Computed values

TlTaS3 [Pnma], uniaxial [100] strain of +0.75% by DFT-r2SCAN → distance from sulfur to the furthest atom in its first coordination sphere 2.763 angstrom, average strain perpendicular to the loading direction -0.279 %
CuTaS3 [Pnma], uniaxial [001] strain of -0.75% by DFT-PBEsol → distance from sulfur to the furthest atom in its first coordination sphere 2.667 angstrom
Pb2SSe [C2/m], +2% biaxial strain in the (001) plane by DFT-r2SCAN → distance from sulfur to the furthest atom in its first coordination sphere 3.049 angstrom, εzz (z normal to the (001) plane) -1.443 %
Ti2Sn3S10 [C2/m], +1.5% uniaxial strain along [010] by PBE+D3(BJ) → distance from sulfur to the furthest atom in its first coordination sphere 2.622 angstrom, average strain perpendicular to the loading direction -0.401 %
NaVS2 [C2/m], under biaxial strain of +3% in the (001) plane by DFT-PBEsol → distance from sulfur to the furthest atom in its first coordination sphere 2.452 angstrom, εzz (z normal to the (001) plane) -2.236 %
Mg2Zn2S3Se [Amm2], under biaxial strain of +1% in the (100) plane by DFT-PBE → distance from sulfur to the furthest atom in its first coordination sphere 2.496 angstrom, εzz (z normal to the (100) plane) -0.725 %
TiSnS4 [Imma], under biaxial strain of +0.75% in the (100) plane by DFT-PBE → distance from sulfur to the furthest atom in its first coordination sphere 2.644 angstrom, εzz (z normal to the (100) plane) -0.276 %
MnS2 [Pnnm] by DFT-PBE → distance from sulfur to the furthest atom in its first coordination sphere 2.367 angstrom
MnFeP2S6 [C2], +1.5% uniaxial strain along [010] by rev-vdW-DF2 → distance from sulfur to the furthest atom in its first coordination sphere 2.057 angstrom, average strain perpendicular to the loading direction -0.306 %
AgCd2AlS4 [Pmn2_1] by DFT-PBEsol → distance from sulfur to the furthest atom in its first coordination sphere 2.533 angstrom
Hf3ZrS8 [C2/m], uniaxial [001] strain of +0.8% by PBE+D3(BJ) → distance from sulfur to the furthest atom in its first coordination sphere 2.563 angstrom, average strain perpendicular to the loading direction -0.136 %
Zn5S3Te2 [C2], uniaxial [010] strain of +2% by DFT-PBEsol → distance from sulfur to the furthest atom in its first coordination sphere 2.367 angstrom, average strain perpendicular to the loading direction -0.717 %